{"compound": "Hf3GeO8", "space_group": "P2/m, No. 10", "system": "neutral oxygen interstitial, 24-atom cell, from the pure elements", "method": "r2SCAN+rVV10", "remark": "doubtful: it includes the strain energy of another functional's geometry", "formation energy E_f [eV]": 1.1}
{"compound": "Sr4ZnIn", "space_group": "P4/mmm, No. 123", "system": "neutral missing strontium atom (13-fold site), 24-atom cell, from the pure elements", "method": "PBEsol", "formation energy E_f [eV]": 1.6}
{"compound": "Y2CuAl7", "space_group": "P4mm, No. 99", "system": "neutral missing aluminum atom (site 2 of 5), 30-atom cell, from the pure elements", "method": "vdW-DF-cx", "remark": "doubtful: it includes the strain energy of another functional's geometry", "formation energy E_f [eV]": 0.2}
{"compound": "Sr2MoAlO6", "space_group": "Fm-3m, No. 225", "system": "neutral missing oxygen atom, 40-atom cell, from the pure elements", "method": "r2SCAN", "formation energy E_f [eV]": 5.5}
{"compound": "Ba2AlSiP", "space_group": "P-1, No. 2", "system": "neutral missing barium atom (14-fold site), 30-atom cell, from the pure elements", "method": "LDA", "remark": "doubtful: it includes the strain energy of another functional's geometry", "formation energy E_f [eV]": 4.0}
{"compound": "Ca2MnRh3", "space_group": "R-3m, No. 166", "system": "neutral missing manganese atom, 36-atom cell, from the pure elements", "method": "HSE06", "remark": "doubtful: it includes the strain energy of another functional's geometry", "formation energy E_f [eV]": 1.9}
{"compound": "MnAu7In2Sb2", "space_group": "I4/mmm, No. 139", "system": "neutral missing indium atom, 24-atom cell, from the pure elements", "method": "PET-OMat-S (machine-learned potential)", "remark": "not the ground state", "formation energy E_f [eV]": 1.2}
{"compound": "Ga3N2P", "space_group": "R3, No. 146", "system": "neutral missing nitrogen atom (site 2 of 2), 24-atom cell, from the pure elements", "method": "MS1", "remark": "doubtful: it includes the strain energy of another functional's geometry", "formation energy E_f [eV]": 1.9}
{"compound": "ordered CsMg0.5Cd0.5P", "space_group": "P-4m2, No. 115", "system": "neutral cesium interstitial, 24-atom cell, from the pure elements", "method": "r2SCAN", "formation energy E_f [eV]": 3.9}
{"compound": "Mg14ZrNi", "space_group": "P-6m2, No. 187", "system": "neutral missing magnesium atom (next to 10 Mg and 2 Zr), 32-atom cell, from the pure elements", "method": "r2SCAN", "formation energy E_f [eV]": 1.4}
{"compound": "In4Ga3Te6Se", "space_group": "P-1, No. 2", "system": "neutral indium interstitial, 28-atom cell, from the pure elements", "method": "r2SCAN", "formation energy E_f [eV]": 0.9}
{"compound": "ZrRhPdAl", "space_group": "I-4m2", "system": "neutral Pd-on-Rh antisite, 32-atom cell, from the pure elements", "method": "OFR2", "remark": "doubtful: it includes the strain energy of another functional's geometry", "formation energy E_f [eV]": 0.4}
{"compound": "RuCo3CuAl3", "space_group": "P4mm, No. 99", "system": "neutral antisite ruthenium on the aluminum sublattice (next to 8 Al, 4 Co, 1 Cu and 1 Ru), 32-atom cell, from the pure elements", "method": "HSE06", "remark": "doubtful: it includes the strain energy of another functional's geometry", "formation energy E_f [eV]": -0.5}
{"compound": "PbCdSn2S4", "space_group": "Pm", "system": "neutral S vacancy (next to 4 Pb and 2 Sn), 32-atom cell, from the pure elements", "method": "BEEF-vdW", "remark": "doubtful: it includes the strain energy of another functional's geometry", "formation energy E_f [eV]": 1.9}
{"compound": "Sc3Pt2Zn9", "space_group": "C2/m, No. 12", "system": "neutral missing zinc atom (8-fold site), 28-atom cell, from the pure elements", "method": "PBEsol", "formation energy E_f [eV]": 0.9}
{"compound": "MgZn6O7", "space_group": "Cm, No. 8", "system": "neutral missing oxygen atom (site 2 of 7), 28-atom cell, from the pure elements", "method": "r2SCAN+D3(BJ)-ATM", "formation energy E_f [eV]": 4.6}